Formula  Symmetry  Case  Method  Remark  γ_surf [J/m²]
(022̄1)-oriented trigonal Ga₂Ti₆N surface  P3̄m1  -  r²SCAN  -  2.1
(211)-oriented cubic NbHf₃O surface  Pm3̄m  -  r²SCAN  -  2.1
La4Zn2O  Fd-3m  (311) surface  r2SCAN+rVV10  -  1.1
Zn16Si16CSb31  C2  (201) surface  r²SCAN  -  0.7
Nb2Pt3  Immm  (017) surface  r²SCAN  perhaps lowered by a distortion  2.4
(011)-oriented orthorhombic Ga₆Mn₂Hf₃ surface  Pmmn  -  r²SCAN  -  1.5
ScHf5N5  C2/m  (201) surface  LDA  -  2.4
(110)-oriented tetragonal SnZnCuAgTe₄ surface  I4̄  -  r2SCAN+rVV10  -  0.5
(110)-oriented zinc-blende cadmium telluride surface  F4̄3m  -  r²SCAN  -  0.3
(134̄)-oriented triclinic Al₇Cd₈ScSb₈Te₈ surface  P1  -  r²SCAN  -  0.4
(117)-oriented orthorhombic Fe₄V surface  Fmmm  -  r²SCAN  -  2.7
(112̄2)-oriented hexagonal Co₃Nb₂Ge surface  P6₃/mmc  spin polarisation off  GGA-PBEsol  -  2.6
(010)-oriented orthorhombic Ti₅ON₄ surface  Immm  -  r²SCAN  -  1.4
(123)-oriented orthorhombic Mg₇Ba₆F₂₆ surface  Immm  -  r²SCAN  -  0.6
(101)-oriented monoclinic ZnCa₅O₆ surface  C2/m  -  r2SCAN+rVV10  -  0.9
Ag8Hg4Ge3VO16  Cm  (100) surface  r²SCAN  -  0.5